First-principles data

Crystal	Space group	Theory	Result
orthorhombic TlHgSbTe3	Cmc2_1, #36	r2SCAN+rVV10	nearest-neighbour Hg–Te distance 2.79 Å; nearest-neighbour Sb–Te distance 2.93 Å; nearest-neighbour Tl–Te distance 3.47 Å
monoclinic MgInAl	C2/m, #12	DFT (r2SCAN)	first-neighbor distance r(Al–Al) 2.80 Å; first-neighbor distance r(In–In) 2.93 Å; nearest-neighbour Mg–Al distance 2.99 Å